Simulation summary

Compound & Case & Method & Result \\
\hline
gaseous LuF2⁺ & singlet, cation of: lutetium difluoride & ωB97X-D3(BJ) & Lu-F distance (center to ligand) 1.885 Å; F-Lu-F angle 112 degrees \\
gaseous LuF⁺ & doublet, cation of: lutetium monofluoride & ωB97X-D3(BJ) & Lu-F distance 1.861 Å \\
gaseous LuF3⁻ & doublet, anion of: lutetium trifluoride & ωB97X-D3(BJ) & Lu-F distance (center to ligand) 2.009 Å; F-Lu-F angle 109 degrees \\